Calculated properties

AgInSn intermetallic (No. 107) by PBE (remark: doubtful) => mean density of states in a window of roughly ±0.2 eV centred on EF 0.458 states/eV per atom, Fermi velocity averaged over the Fermi surface 10.64 10⁵ m/s
thorium copper hydride ThCu2H2 (No. 191) by optB86b-vdW => mean density of states in a window of roughly ±0.2 eV centred on EF 0.493 states/eV per atom
Au2Ni3Sn2 intermetallic (No. 8), -2.4% axial strain in the [010] direction by r2SCAN => mean density of states in a window of roughly ±0.2 eV centred on EF 0.615 states/eV per atom
TaCo2Al intermetallic (No. 123) by r2SCAN => mean density of states in a window of roughly ±0.2 eV centred on EF 0.698 states/eV per atom, Fermi velocity averaged over the Fermi surface 3.861 10⁵ m/s
hafnium niobium nitride Hf2Nb3N5 (No. 166) by PBEsol (remark: doubtful) => mean density of states in a window of roughly ±0.2 eV centred on EF 0.389 states/eV per atom
cobalt platinum nickel silicide Co2PtNiSi4 (No. 6), under biaxial strain of +2% in the (010) plane, other dimensions fixed by PBEsol => mean density of states in a window of roughly ±0.2 eV centred on EF 0.337 states/eV per atom, strain energy 12.81 meV per atom, average in-plane normal stress (+ tensile, − compressive) 7.947 GPa
tin germanide Sn4Ge3 (No. 12) by r2SCAN (remark: doubtful) => mean density of states in a window of roughly ±0.2 eV centred on EF 0.441 states/eV per atom
InY6Li intermetallic (No. 187), using the CaY6Li cell parameters by PBE => mean density of states in a window of roughly ±0.2 eV centred on EF 1.606 states/eV per atom, Hill shear modulus 15.42 GPa, E_VRH 39.04 GPa, elastic constant C11 50.44 GPa, elastic constant C12 21.26 GPa, elastic constant C13 14.76 GPa